When orthorhombic Sc6Ir5Ga (Immm) is calculated with r²SCAN, the bare conduction-electron plasma energy Ep is 2.69 eV, the minimum principal-axis bare plasma energy ħω_p,min is 2.59 eV, the position of the lowest plasmon resonance is 13.06 eV, the plasmonic FOM (−Re ε/Im ε) at 633 nm is 0.69, the αs (opaque sample) is 38 % and the luminous transmittance T_lum for a 10 nm thin film is 43 %.

When tetragonal Sr2AuSn (P4/mmm) is calculated with r²SCAN, the electric field gradient (EFG) Vzz at strontium nuclei is -2.10 ×10²¹ V/m², the asymmetry parameter η of the Sr EFG tensor is 0.00, the Sr NQCC (absolute value) is 15.5 MHz, the maximum strontium nuclear quadrupole resonance (NQR) frequency is 2.58 MHz, the electric field gradient (EFG) Vzz at tin nuclei is -24.5 ×10²¹ V/m² and the asymmetry parameter η of the Sn EFG tensor is 0.00.

We ran HSE06 on K3DyY2Se6 (C2/m) (remark: 4f levels left out) and found that its calculated smallest direct gap is 3.28 eV.

When monoclinic Sr2Cr(CO3)F5 (P2_1/c) is calculated with r²SCAN+U, the absolute difference between majority- and minority-spin VBM energies is 0.27 eV and the spin splitting between the conduction band edges is 0.68 eV.

When cubic Ti4CoNi (F-43m) is calculated with r²SCAN (remark: metallic, and in good metals electrons carry most of the heat), the shear sound velocity is 2.83 km s⁻¹, the average sound velocity is 3.19 km s⁻¹, the characteristic Debye temperature Θ is 388 K and the glass limit of κ_lat is 1.1 W/mK.

When Sr6N2Te3 (R-3c) is calculated with r²SCAN+rVV10 shifted to the HSE06 gap, the RI at 589 nm (polarization ⊥ c) is 2.62 and the refractive index nc at 589 nm is 2.55.

When orthorhombic CaLaPdAu (Amm2) is calculated with r²SCAN, the reflectance at 450 nm is 46 %, the reflectance at 550 nm is 46 %, the reflectance at 633 nm is 45 % and the reflectance at 650 nm is 45 %.

When tetragonal CrNbF6 (I4/mmm) is calculated with r²SCAN+U, the Neel temperature is 77 K, the mean-field transition temperature TMF is 111 K, the Weiss temperature θW is -41 K, the magnon bandwidth is 56 meV, the spin-wave velocity vsw (maximum) is 5.1 km s⁻¹ and the spin-wave velocity along the slowest direction is 3.4 km s⁻¹.